A surface Pt atom (bonded to 9 Pt, and to O of the adsorbate; level with the adsorbate-free surface's top heavy atom; one of 6 alike) beside reacted O3 (split into O2 (on Pt) and O (on Pt)) on uncovered (111) face of platinum (coverage 0.94 per nm²) was studied in RPBE ΔSCF on r2SCAN+rVV10 geometries (remark: other products may be lower), where its Pt 4f7/2 BE (vs. E_F, one-point calibration to experiment) equals 71.14 eV and its Pt 4f7/2 BE shift from the substrate signal equals 0.08 eV. Within r2SCAN ΔSCF on r2SCAN+rVV10 geometries, a Pt atom (bonded to 4 C, and to Ta of the surface) of intact adsorbed Pt(MeCp)Me3 on clean cubic TaN(100) in a distorted geometry (coverage 0.65 per nm²) (remark: its lab check passed, but had no case like this; the thin slab distorts; the surface is metastable, as it has a lower form; partly dissociated, with a bond stretched by over 18%; the slab is probably too thin, so it may be 0.4 eV off; its calibration, in a metal, may not carry over; less sure for a transition metal in a compound) is found to have a Pt 4f7/2 BE (vs. E_F, one-point calibration to experiment) of 73.12 eV.